DFT results

We ran r2SCAN on a missing Ir atom (VIr) in orthorhombic iridium monosilicide (No. 62) (remark: this method missed its lab check on diffusion in compounds; the perfect crystal would probably distort at 0 K; a lower path may exist; the crystal distorts easily, so it may depend on the cell) and found that its Em (∥ a) is 2.91 eV, its b-axis migration barrier is 2.82 eV and its activation energy for migration along [001] is 2.99 eV.

We ran r2SCAN on rescaled PBEsol geometries on cleavage fracture on a (0001) plane decorated with In_Co substitutional defects in hexagonal cobalt metal (No. 194) (4.78 In per nm² or 1 per 4 primitive cells of the plane, neutral cell, cut between atomic planes 1.98 Å apart) (remark: not checked against measurements) and found that its rigid ΔW_sep per In atom (doped minus pure crystal) is -1.35 eV, its maximum traction under rigid separation (estimated at the PBEsol peak-traction opening) is 26.5 GPa and its relative shift of the maximum traction from the pure-crystal value, estimated at the opening of maximum traction in PBEsol is -23.8 %.

We ran HSE06 on Al on Si's site next to a vacancy of N in β-Si3N4 (P63/m) (charge +1, spin 1/2, on the N site with 3 Si at a mean 1.73 Å, about Cs symmetry, nucleus: Al with 3 N at 1.77 Å, part of the defect, 3.46 Å from the atom with the most spin) (remark: this charge is never the stable one; the isotropic part lacks core polarization) and found that its a_iso(²⁷Al) is 11.9 MHz and its axial part b of the aluminum-27 hyperfine interaction (A∥ = A_iso + 2b) is 3.99 MHz.

When gaseous GaMe2(NMe2) (name: (dimethylamido)dimethylgallium) is calculated with r2SCAN-D4//ωB97X-D3(BJ) (remark: not checked against measurements), the adiabatic IE is 7.24 eV.

We ran transition-state theory on optB88-vdW//r2SCAN+rVV10 on the reaction C3H9Si* + H2 → C3H10Si + H* at a full inhibitor layer of (dimethylamino)trimethylsilane (bound by SiMe3(NMe2) + H* → SiC3H9* + C2H7N; 3.0 per nm²) on hydroxylated monoclinic ZrO2(-111) with 4.5 bridging OH nm⁻² (1.33 nm² cell, gas at 10 Pa) (remark: r2SCAN+rVV10 missed its lab check on layers' densities and losses; with estimated vibrations) and found that its common logarithm of the net per-site reaction rate in s⁻¹ at 150 °C, competition from other reactions ignored is -23.0, its common logarithm of the net per-site reaction rate in s⁻¹ at 250 °C, competition from other reactions ignored is -18.1, its common logarithm of the net per-site reaction rate in s⁻¹ at 350 °C, competition from other reactions ignored is -14.8 and its common logarithm of the net per-site reaction rate in s⁻¹ at 450 °C, competition from other reactions ignored is -12.3.

When the B-P pair (BSi–PSi) in alpha-quartz silicon(IV) oxide (No. 154) (charge +1, C1 symmetry, local vibrational mode: the highest of 2, in a phonon gap) is calculated with r2SCAN (remark: its lab check passed, but had no case like this), the Δω_harm (¹¹B→¹⁰B at defect B) is 10.0 cm⁻¹ and the Δω_harm (¹⁶O → ¹⁸O at an O site 1.44 Å from the defect B) is -33.9 cm⁻¹.

We ran DD-r2SCAN on C on Al's site next to F on O's site in α-Al2O3 (R-3c) (in its lowest form at each charge) (remark: the supercell may bias an open shell's anisotropy; not checked against measurements) and found that its biaxial strain coefficient of the formation energy ((001) plane, tensile strain positive) in charge state +1, Fermi energy at the valence-band maximum is 242 meV/%, its minimum ∂E_form/∂ε over orientations, uniaxial tension along [100] with lateral relaxation, charge state +1, Fermi level at Ev is 76 meV/% and its formation energy change per unit tensile strain under [100] uniaxial stress, highest value over orientations, q = +1, EF at the valence band maximum is 99 meV/%.

We ran r2SCAN+rVV10 on planar-constrained hexagonal h-GaN with 4.17% of the cations replaced by Ca and 2.08% by Ta (stress-free, one quasi-random Ga45Ca2TaN48 cell) (remark: not checked against measurements) and found that its relative energy with respect to the wurtzite phase is 425.3 meV per formula unit.

We ran r2SCAN + Boltzmann transport with a constant relaxation time on cubic GaLa3 (No. 221) (r2SCAN structure) (remark: this method missed its lab check on Hall coefficients for a constant mean free path; the lattice has imaginary phonons at 295 K in one or more functionals) and found that its initial slope dρ_H/dB of the ordinary Hall resistivity at 295 K (negative if electron-like) is -1.05 ×10⁻¹⁰ m³/C.

When the reaction 1/2 Cl2(g) → Cl(surface) on Cl adsorbed on clean cubic TaN(100), coverage 2.6 nm⁻² (0.77 nm² cell) is calculated with rev-vdW-DF2//r2SCAN+rVV10 (remark: not checked against measurements; the starting surface has a lower form), the mean reaction energy between zero coverage and this coverage is -2.77 eV and the mean ΔE_rxn from 1.3 nm⁻² up to this coverage is -2.72 eV.

We ran PBE0-D3(BJ)//ωB97X-D3(BJ) on the gas-phase reaction HfCp2Cl2 + SiF(OH)(OSiH3)2 → Hf(OSiF(OSiH3)2)CpCl2 + CpH (second reactant: a molecular model of a silanol beside a fluoride; surface modeled: silica) (remark: not checked against measurements) and found that its ΔH‡(298 K) relative to separated reactants on the singlet surface is 32.8 kJ mol⁻¹.

We ran r2SCAN ΔSCF on a Zn atom (neighbours O at 1.83, 1.88 and 1.97 Å; nearest metal Zn at 2.80 Å; 2.24 Å from the defect) at interstitial H (charge +1; as a hydroxyl; nearest metals Zn at 2.2 Å, Ga at 2.4 Å, Zn at 2.6 Å, Zn at 2.7 Å and In at 2.7 Å) in a-InGaZnO4 obtained at a quenching rate of 270 K ps⁻¹ (remark: not checked against measurements; a learned potential made the glass; without the cell's charged background, about 0.2 eV higher per unit of positive charge) and found that its Zn 2p core-level binding energy shift relative to the Zn average in the defect-free film is 1.13 eV.